Within r2SCAN+rVV10, a half-Heusler ZrNiGe(110) slab in #216 (4.1-Å-thick slab) is found to have an ionisation energy of 3.99 eV.